{"formula": "Sc₄RuIr₃", "sg": "I4/mmm, tetragonal", "case": "neutral antisite Ru on the Ir sublattice (site 2 of 2), supercell size: 32 atoms, reference: pure elements", "xc": "r²SCAN", "E_form [eV]": 1.01}
{"formula": "MgZr3Pt2PdIn2", "sg": "Cm", "case": "neutral Zr vacancy (13-fold site), 27-atom cell, from the pure elements", "xc": "r²SCAN", "E_form [eV]": 2.73}
{"formula": "Rh4CuAl3", "sg": "Pmmm", "case": "neutral Cu-on-Rh antisite (next to 4 Al and 4 Cu), 32-atom cell, from the pure elements", "xc": "PET-MAD-S 1.6 (machine-learned potential)", "E_form [eV]": 0.82}
{"formula": "ZrNb₂N₃", "sg": "R32, rhombohedral", "case": "neutral Nb vacancy (site 2 of 2), supercell size: 48 atoms, reference: pure elements", "xc": "r²SCAN+SOC", "remark": "doubtful: it includes the strain energy of another functional's geometry", "E_form [eV]": 1.05}
{"formula": "V₄CrMn", "sg": "P4/mmm, tetragonal", "case": "neutral vanadium vacancy (next to 1 Cr, 4 Mn and 9 V), supercell size: 24 atoms, reference: pure elements", "xc": "r²SCAN+rVV10", "E_form [eV]": 4.12}
{"formula": "Au₄CuGa₂", "sg": "Pbam, orthorhombic", "case": "neutral Au vacancy (13-fold site), supercell size: 28 atoms, reference: pure elements", "xc": "HSE06", "remark": "doubtful: it includes the strain energy of another functional's geometry", "E_form [eV]": 0.60}
{"formula": "K₂NbRuO₆", "sg": "Fm3̄m, cubic", "case": "neutral O vacancy, supercell size: 30 atoms, reference: pure elements", "xc": "PBEsol", "E_form [eV]": 3.53}
{"formula": "Mg5Zn2In", "sg": "Fmmm", "case": "neutral Zn-on-In antisite, 32-atom cell, from the pure elements", "xc": "MS1", "remark": "doubtful: it includes the strain energy of another functional's geometry", "E_form [eV]": 0.15}
{"formula": "ordered GeS₀.₃₇₅Se₀.₅Te₀.₁₂₅", "sg": "Pm, monoclinic", "case": "neutral antisite Se on the S sublattice (site 3 of 3), supercell size: 32 atoms, reference: pure elements", "xc": "rVV10", "E_form [eV]": 0.29}
{"formula": "HfMo2CrN4", "sg": "Pm", "case": "neutral N vacancy (site 4 of 8), 32-atom cell, from the pure elements", "xc": "r²SCAN", "E_form [eV]": 2.36}
{"formula": "MgLa₇", "sg": "Fm3̄m, cubic", "case": "neutral antisite La on the Mg sublattice, 32-atom cell, Mg-rich growth conditions", "xc": "HSE06", "remark": "doubtful: it includes the strain energy of another functional's geometry", "E_form [eV]": 0.36}
{"formula": "YTiIr2Al", "sg": "I-4m2", "case": "neutral Ir vacancy, 25-atom cell, from the pure elements", "xc": "HSE06", "remark": "doubtful: it includes the strain energy of another functional's geometry", "E_form [eV]": 3.22}
{"formula": "FeCoNi4", "sg": "Pmm2", "case": "neutral Ni-on-Fe antisite, 36-atom cell, from the pure elements", "xc": "PBEsol", "E_form [eV]": 0.08}
{"formula": "Mn2Fe3Co2Ni3", "sg": "Pm", "case": "neutral Mn vacancy (next to 2 Co, 1 Fe, 3 Mn and 6 Ni), 30-atom cell, from the pure elements", "xc": "HSE06", "remark": "doubtful: it includes the strain energy of another functional's geometry", "E_form [eV]": -0.66}
{"formula": "Zr₆NbC₇", "sg": "R3̄m, rhombohedral", "case": "neutral C vacancy (site 4 of 4), supercell size: 42 atoms, reference: pure elements", "xc": "HSE06", "remark": "doubtful: it includes the strain energy of another functional's geometry", "E_form [eV]": 0.79}
{"formula": "Ca₃CoMnO₆", "sg": "R3̄c, rhombohedral", "case": "neutral O vacancy, supercell size: 44 atoms, reference: pure elements", "xc": "PBEsol", "E_form [eV]": 3.45}